Q: What does HISS give for a Fe-for-Ga substitution (Fe_Ga) (next to 1 In, 1 S and 2 Se) in a sheet of ordered In0.25Ga0.75Se0.75S0.25 (1-in-12 replacement) (remark: doubtful)?
A: The computed maximum gap around the Fermi energy is 1.626 eV.

Q: What does HSE06 hybrid DFT give for a neutral missing Sc atom (v_Sc) (site 3 of 4) in yttrium scandium indium nitride (YSc4In3N8) in No. 6 (32-atom supercell)?
A: The computed maximum gap around the Fermi energy is 1.194 eV, the computed ε(lowest unoccupied) − ε(highest occupied) is 0.000 eV, the net spin magnetisation per cell is 3 Bohr magnetons and the maximum atom-resolved spin moment is 0.503 Bohr magnetons.

Task: estimate the HSE06 hybrid DFT result for In5GaP2Sb4 in No. 25.
Answer: computed maximum gap around the Fermi energy 0.311 eV and computed ε(lowest unoccupied) − ε(highest occupied) 0.311 eV

Q: What does HSE06 hybrid DFT give for a neutral missing P atom (v_P) in Ga3BN3P in No. 156 (32-atom supercell)?
A: The computed maximum gap around the Fermi energy is 0.838 eV, the computed ε(lowest unoccupied) − ε(highest occupied) is 0.838 eV, the net spin magnetisation per cell is 1 Bohr magnetons and the maximum atom-resolved spin moment is 0.152 Bohr magnetons.

Q: What does HSE06 hybrid DFT give for an As-for-C substitution (As_C) in YAlCO in No. 166 (1-in-8 replacement)?
A: The computed maximum gap around the Fermi energy is 0.901 eV and the computed ε(lowest unoccupied) − ε(highest occupied) is 0.000 eV.

Q: What does HSE06 hybrid DFT give for Cs substituting for Ba (site 1 of 2) in KBa2TlI6 in R3 (1 in 8)?
A: The computed maximum gap around the Fermi energy is 3.734 eV, the computed ε(lowest unoccupied) − ε(highest occupied) is 0.614 eV, the net spin magnetisation per cell is 1 Bohr magnetons and the maximum atom-resolved spin moment is 0.255 Bohr magnetons.

Q: What does HSE06 hybrid DFT give for a S-for-O substitution (S_O) in delafossite LaCuO2 (1-in-16 replacement)?
A: The computed maximum gap around the Fermi energy is 3.650 eV and the computed ε(lowest unoccupied) − ε(highest occupied) is 3.650 eV.

Task: estimate the SG4 result for SrCaPI in R3m.
Answer: computed maximum gap around the Fermi energy 1.439 eV and computed ε(lowest unoccupied) − ε(highest occupied) 1.439 eV